DFT results

We ran GGA-PBEsol on magnesium and zirconium co-doped AlN, rocksalt phase, at 12.5% and 12.5% of the cation sites, respectively (0 GPa, Al36Mg6Zr6N48 quasirandom supercell, single configuration) (remark: the same calculation in r2SCAN+rVV10 missed its lab check) and found that its energy difference from the wurtzite phase, E − E_wurtzite is 147.0 meV per formula unit.
We ran LDA on layered hexagonal AlN alloyed with Zn and W (12.5% and 4.17% of the cation sublattice, respectively), flat layers imposed (0 GPa, Al40Zn6W2N48 quasirandom supercell, single configuration) (remark: not checked against measurements) and found that its energy difference from the wurtzite phase, E − E_wurtzite is 156.4 meV per formula unit.
When Sr-Hf codoped zincblende AlN with 8.33% and 8.33% of the cations replaced, respectively (0 GPa, Al40Sr4Hf4N48 quasirandom supercell, single configuration) is calculated with GGA-PBEsol (remark: not checked against measurements), the energy difference from the wurtzite phase, E − E_wurtzite is 49.0 meV per formula unit.
When layered hexagonal ZnO alloyed with Li and In (25% and 25% of the cation sublattice, respectively), flat layers imposed (0 GPa, Zn24Li12In12O48 quasirandom supercell, single configuration) is calculated with HSE06 on r2SCAN+rVV10 geometries (remark: not checked against measurements), the energy difference from the wurtzite phase, E − E_wurtzite is 53.6 meV per formula unit.
When cubic rocksalt (B1) Zn0.67Mg0.33O doped with gallium on 4.17% of the cation sites, charge-balanced by vacancies on 2.08% of the cation sites (0 GPa, Zn29Mg16Ga2O48 quasirandom supercell, single configuration) is calculated with r2SCAN+rVV10 (remark: this method missed its lab check), the energy difference from the wurtzite phase, E − E_wurtzite is -10.6 meV per formula unit.
We ran r2SCAN+rVV10 on In-La codoped zincblende AlN with 8.33% and 8.33% of the cations replaced, respectively (0 GPa, Al40In4La4N48 quasirandom supercell, single configuration) (remark: not checked against measurements) and found that its energy difference from the wurtzite phase, E − E_wurtzite is 46.4 meV per formula unit.
When beryllium and germanium co-doped GaN, rocksalt phase, at 16.7% and 16.7% of the cation sites, respectively (0 GPa, Ga32Be8Ge8N48 quasirandom supercell, single configuration) is calculated with r2SCAN+rVV10 (remark: this method missed its lab check), the energy difference from the wurtzite phase, E − E_wurtzite is 871.5 meV per formula unit.
When layered hexagonal AlN alloyed with Be and Ti (4.17% and 4.17% of the cation sublattice, respectively), flat layers imposed (0 GPa, Al44Be2Ti2N48 quasirandom supercell, single configuration) is calculated with GGA-PBEsol (remark: not checked against measurements), the energy difference from the wurtzite phase, E − E_wurtzite is 160.1 meV per formula unit.
When AlN in the sodium chloride structure with Si occupying 8.33% of the cation positions and C occupying 8.33% of the anion positions (0 GPa, Al44Si4C4N44 quasirandom supercell, single configuration) is calculated with LDA (remark: the same calculation in r2SCAN+rVV10 missed its lab check), the energy difference from the wurtzite phase, E − E_wurtzite is 281.8 meV per formula unit.
We ran r2SCAN+rVV10 on layered hexagonal GaN alloyed with Li and P (8.33% and 8.33% of the cation sublattice, respectively), flat layers imposed (0 GPa, Ga40Li4P4N48 quasirandom supercell, single configuration) (remark: not checked against measurements) and found that its energy difference from the wurtzite phase, E − E_wurtzite is 359.9 meV per formula unit.
We ran GGA-PBEsol on layered hexagonal ZnO alloyed with Li and Ga (25% and 25% of the cation sublattice, respectively), flat layers imposed (0 GPa, Zn24Li12Ga12O48 quasirandom supercell, single configuration) (remark: not checked against measurements) and found that its energy difference from the wurtzite phase, E − E_wurtzite is 75.0 meV per formula unit.
When rock salt Zn0.67Mg0.33O with S on 2.08% of the anion sites (stress-free, one quasi-random Zn32Mg16O47S cell) is calculated with r²SCAN (remark: the same calculation in r2SCAN+rVV10 missed its lab check), the energy difference from the wurtzite phase, E − E_wurtzite is 90.0 meV per formula unit.
We ran GGA-PBEsol on Zn0.67Mg0.33O in the flat-layer P6_3/mmc-type hexagonal structure (planarity imposed), cation sites 8.33% occupied by In and 4.17% vacant for charge neutrality (0 GPa, Zn26Mg16In4O48 quasirandom supercell, single configuration) (remark: not checked against measurements) and found that its energy difference from the wurtzite phase, E − E_wurtzite is 3.0 meV per formula unit.
We ran HSE06 on r2SCAN+rVV10 geometries on ZnO in the zinc blende structure with sodium occupying 8.33% of the cation sites and compensating vacancies at 4.17% of the oxygen sites (0 GPa, Zn44Na4O46 quasirandom supercell, single configuration) (remark: not checked against measurements) and found that its energy difference from the wurtzite phase, E − E_wurtzite is 27.2 meV per formula unit.
We ran GGA-PBEsol on Be-Ge codoped zincblende GaN with 25% and 25% of the cations replaced, respectively (0 GPa, Ga24Be12Ge12N48 quasirandom supercell, single configuration) (remark: not checked against measurements) and found that its energy difference from the wurtzite phase, E − E_wurtzite is -4.7 meV per formula unit.
When zinc and tungsten co-doped GaN, rocksalt phase, at 12.5% and 4.17% of the cation sites, respectively (0 GPa, Ga40Zn6W2N48 quasirandom supercell, single configuration) is calculated with LDA (remark: the same calculation in r2SCAN+rVV10 missed its lab check), the energy difference from the wurtzite phase, E − E_wurtzite is 723.1 meV per formula unit.